{"formula": "RuO2", "sg": "P42/mnm", "case": "F migration by the interstitial mechanism, at the highest saddle for diffusion in three dimensions, F next to 3 Ru and 4 O, host O displaced off the lattice sites", "xc": "r²SCAN", "remark": "run without spin, though r2SCAN would give the crystal moments", "F LVM energy (lowest of 3 modes, fixed host) [meV]": 28, "F vibrational energy ħω (middle of three modes, frozen host lattice) [meV]": 45, "highest vibrational mode energy ħω of F (host atoms fixed) [meV]": 66}
{"formula": "Ti2AlC", "sg": "P63/mmc", "case": "V_Al–F complex, F coordinated by 3 Ti", "xc": "r²SCAN", "F LVM energy (lowest of 3 modes, fixed host) [meV]": 36, "F vibrational energy ħω (middle of three modes, frozen host lattice) [meV]": 36, "highest vibrational mode energy ħω of F (host atoms fixed) [meV]": 44}